Simulation summary

| Crystal | Space group | System | Theory | Remark | Surface formation energy [J m⁻²] |
|---|---|---|---|---|---|
| spinel cadmium thioaluminate | - | (100)-oriented surface | r2SCAN | - | 0.66 |
| aluminum diboride | P6/mmm, #191 | (0001)-oriented surface | r2SCAN+rVV10 | - | 1.29 |
| SrBa2O3 | Immm, #71 | (105)-oriented surface | r2SCAN+rVV10 | - | 0.67 |
| BiLuSr2O6 | P21/c, #14 | (001)-oriented surface | r2SCAN | - | 1.17 |
| LiSb2Te4 | R-3m, #166 | (0001)-oriented surface | r2SCAN+rVV10 | - | 0.17 |
| AlSe | R3m | (11-20) surface | r2SCAN+D4 | - | 0.84 |
| RhFe7 | Im-3m, #229 | (310)-oriented surface | r2SCAN | - | 2.49 |
| SnTi2 | P63/mmc, #194 | (11-20)-oriented surface | r2SCAN+rVV10 | - | 1.67 |
| HgIn2GeAs4 | I-42m | (102) surface | r2SCAN+rVV10 | - | 0.66 |
| MgSi23 | Pm-3n, #223 | (111)-oriented surface | r2SCAN | - | 1.06 |
| Zn4NaSb3 | P63/mmc, #194 | (10-10)-oriented surface | PBEsol | - | 0.35 |
| YMg2Pd5 | I4/mmm | (100) surface | r2SCAN | - | 1.41 |
| Ga2Au4Na | P21/c, #14 | (10-1)-oriented surface | r2SCAN | - | 0.71 |
| Mg4CoNi2C5 | P-1 | (001) surface | r2SCAN+rVV10 | - | 0.94 |
| Ca9Ge3O2 | P-3m1, #164 | (11-20)-oriented surface | r2SCAN | - | 0.67 |
| LaRhI | P-3m1 | (0001) surface | r2SCAN | - | 0.02 |
| NiPdGe2 | P21/m | (11-1) surface, no spin | r2SCAN | - | 1.19 |
| Ba2YAlTe5 | Cmc21 | (010) surface | r2SCAN | - | 0.34 |
| Y3GaS6 | Cmc21 | (021) surface | r2SCAN+rVV10 | - | 0.76 |
| ThBa3Te7 | Imm2, #44 | (101)-oriented surface | r2SCAN+rVV10 | - | 0.48 |
| InNbHfC | P-6m2, #187 | (0001)-oriented surface | r2SCAN | - | 1.80 |
| Pt3La2Ge | R-3m, #166 | (01-15)-oriented surface | r2SCAN | - | 1.02 |
| Zr4AsTe5 | C2/m, #12 | (001)-oriented surface | r2SCAN | - | 0.30 |
| Al2La3O7 | I4/mmm, #139 | (103)-oriented surface | r2SCAN | - | 1.30 |
| LuRu6P4 | P-6m2 | (20-21) surface | r2SCAN | - | 2.01 |
| C2F4 | P21/c | (102) surface | r2SCAN+rVV10 | - | 0.15 |
| InZnAsTe | R3m, #160 | (01-15)-oriented surface | r2SCAN | may be polar | 0.62 |
| full-Heusler InHfPd2 | - | (331)-oriented surface | r2SCAN | - | 1.59 |
| Hg2SnSiAs4 | I-4 | (211) surface | r2SCAN+rVV10 | - | 0.63 |
| AlCdSbS | R3m, #160 | (01-15)-oriented surface | r2SCAN+rVV10 | may be polar | 0.79 |
| ScFeGe | P-62m | (20-21) surface | r2SCAN | - | 1.60 |
| Pd2LuSi | Pnma, #62 | (110)-oriented surface | r2SCAN | - | 1.50 |